Computed values

Ta3Cu2 in Fmmm by EAM (force field) => volume per atom 16 A^3/atom
L12 Pt3In in Pm-3m, Bi substituting for Pt, 8.33% Bi by HSE12 => D(E) averaged from about 0.4 eV below to about 0.4 eV above E_F 0.212 states/eV per atom
(101̄0)-oriented hexagonal Ga₆Au₃Sr₂ surface in P6̄2m, 20.3 Å thin film by r2SCAN => surface energy γ 0.8 J m-2
Mn2GeO4 in Pbam, (010) surface, 13.9 Å film by r2SCAN (remark: not the ground state) => magnetic moment 1.4 μB per atom
monoclinic LuY₃LaP₅ in Cm by MACE-MPA-0 (machine-learned potential) => volume per atom 23 A^3/atom
trigonal CoNbTe₂ in P3m1 by rVV10 (remark: without LO-TO splitting) => highest Γ-point phonon frequency 282 1/cm
Y2Rh2In in Immm, (010) surface, 11.6 Å film by PBEsol => D(E) averaged from about 0.2 eV below to about 0.2 eV above E_F 0.700 states/eV per atom
tetragonal RhSrGe₃ in I4mm by PBEsol => D(E) averaged from about 0.4 eV below to about 0.4 eV above E_F 0.380 states/eV per atom
two-layer pseudowollastonite (calcium metasilicate), silver atom occupying a calcium lattice site (site 2 of 2), 1 out of 6 by PBEsol => total spin magnetic moment of the cell 1 μ_B, largest on-site spin moment 0.471 μ_B
MgNiSi in P4/nmm, Au substituting for Ni, 1 in 8 by HSE06 => substitution energy E_sub 1.1 eV
CrRh3 in P-6m2, (11-20) surface, 4.0 Å film by HSE06 => theoretical E_g 0.0 eV
zinc-blende ZnSe in F-43m, Ge substituting for Zn, 1 in 16 by PET-OMat-S+D3(BJ) (machine-learned potential) => substitution energy E_sub 1.8 eV
(101̄0)-oriented trigonal FeMn surface in P3̄m1, 4.2 Å thin film by PBEsol (remark: doubtful) => ⟨d_NN⟩ 2.363 Å, film thickness (nucleus to nucleus) 2.688 Å, separation of the closest pair of atoms 2.361 Å
Li4H16AsP3C4O12 in P1 by r²SCAN+rVV10 => volume per atom 10 A^3/atom
MnFe3PtNi3 in Imm2 by HISS => D(E) averaged from about 0.2 eV below to about 0.2 eV above E_F 0.287 states/eV per atom, spin polarization near the Fermi level -30.48 %, largest on-site spin moment 4.091 μ_B
Ti5Pt5Ge3Si2 in Imm2, neutral Pt-on-Si antisite, 30-atom cell by r2SCAN => mean outward displacement of first-shell atoms from the defect site 0.182 Å, maximum atomic displacement in the host lattice 0.187 Å